Computed values

crystal, space group, theory, result
C8H8N2O4, P-1, r2SCAN+rVV10, mean Bader charge (C) 0.41 e; mean Bader charge (H) 0.15 e; mean Bader charge (O) -0.86 e; mean Bader charge (N) -0.51 e
cubic rubidium hexabromotitanate(IV) (Rb2TiBr6), Fm-3m, r2SCAN+rVV10, shear modulus 9.2 GPa; Young's modulus 23.4 GPa; Poisson ratio 0.28; density 4.13 g/cm³; hydrostatic bulk modulus 17.6 GPa; universal anisotropy index 0.81
monoclinic MnFeCo2Ga4, C2/m, r²SCAN, field gradient Vzz (Co) 7.45 ×10²¹ V/m²; field gradient's asymmetry (Co) 0.04; quadrupole coupling size (Co) 75.6 MHz; highest NQR line (Co) 16.2 MHz
LiB5O7(OH)2, P21/c, r²SCAN, "electrons per atom (filled shells, H 1s) 0.4; band centre from the valence band top (filled shells, H 1s) -6.37 eV; electrons per atom (filled shells, B 2p) 1.1; band centre from the valence band top (filled shells, B 2p) -4.57 eV; electrons per atom (filled shells, O 2p) 4.9; band centre from the valence band top (filled shells, O 2p) -2.85 eV"
MgCu4Bi, F-43m, r²SCAN, states at the Fermi level per eV per atom of its element (Cu 3d) 0.066; states at the Fermi level per eV per atom of its element (Bi 6s) 0.082; states at the Fermi level per eV per atom of its element (Bi 6p) 0.35
tetragonal YAgAs2, P4/nmm, r²SCAN, reflectance (450 nm) 41 %; reflectance (550 nm) 46 %; reflectance (633 nm) 48 %; reflectance (650 nm) 48 %
monoclinic ScSeS, P21, r²SCAN, permittivity at 633 nm (ε1) 8.2; permittivity at 633 nm (ε2) 1.1
La3Ni8Zn3, Immm, r²SCAN, "electrons per atom (filled shells, La 5d) 2.5; band centre from the Fermi level (filled shells, La 5d) -2.63 eV; electrons per atom (filled shells, La 4f) 0.2; band centre from the Fermi level (filled shells, La 4f) -1.78 eV; electrons per atom (filled shells, Ni 3d) 8.9; band centre from the Fermi level (filled shells, Ni 3d) -1.83 eV"
triclinic BaAu2GeSe3S, P1, r2SCAN+rVV10, bulk modulus 34 GPa
hexagonal WMoMn2P4, P-6m2, r²SCAN, bulk modulus 149 GPa
orthorhombic NbPd6Cu5, Cmmm, r²SCAN, field gradient Vzz (Nb) 1.92 ×10²¹ V/m²; field gradient's asymmetry (Nb) 0.28; quadrupole coupling size (Nb) 14.9 MHz; highest NQR line (Nb) 2.46 MHz
trigonal BiCoRhO6, P312, r2SCAN+U, elastic constant (C11) 274 GPa; elastic constant (C12) 103 GPa; elastic constant (C13) 75.3 GPa; elastic constant (C33) 130 GPa; elastic constant (C44) 91.6 GPa; elastic constant (C15) 10.9 GPa
Rb2AcSbTe4, P2/m, HSE06, calculated least direct gap 1.88 eV; calculated band gap with spin-orbit coupling 1.51 eV; calculated least direct gap with spin-orbit coupling 1.68 eV
tetragonal nickel(II) dicyanamide (NiC4N6), P42/mnm, r²SCAN, energy above hull 323 meV/atom; cohesive energy 5.49 eV/atom; density 1.96 g/cm³
orthorhombic SmCoGa2, Cmmm, r²SCAN, elastic constant (C44) 43.3 GPa; elastic constant (C55) 42.6 GPa; elastic constant (C66) 59.2 GPa
monoclinic silver diphosphide (AgP2), P21/c, r2SCAN shifted to the HSE06 gap, calculated onset above band gap 0.44 eV; onset of direct absorption at 10 per μm 2.18 eV; direct absorption at 589 nm 6.9 per μm; efficiency of an ideal solar cell 0.5 μm thick by direct absorption 22.5 %
rhombohedral AuGaO2, R-3m, r²SCAN, electron mass (in the ab plane) 0.52 m_e; electron mass (along c) 0.28 m_e
orthorhombic CrTiO3(OH), Pmc21, r2SCAN+U, hole mass (along c) 1.8 m_e; hole mass (along b) 3.8 m_e; hole mass (along a) 6.4 m_e
orthorhombic K4Nb2OS10, Pca21, r2SCAN+rVV10, distance to the next valence band 0.00 eV
orthorhombic V4MoSn, Cmmm, r²SCAN, states at Fermi level with spin-orbit coupling 0.80 per eV per atom
Ba2AgAuSb2, P-6m2, r2SCAN+rVV10, bulk modulus 50 GPa
Na2Ag2HfTe4, C2/m, r2SCAN+rVV10, states at Fermi level with spin-orbit coupling 0.04 per eV per atom
Mg3RhBi, Pm, r²SCAN, nearest neighbours (Mg–Rh) 2.62 Å; nearest neighbours (Rh–Bi) 2.73 Å; nearest neighbours (Mg–Mg) 2.89 Å
RhSi3As2, P1, r²SCAN, mean electron mass 0.29 m_e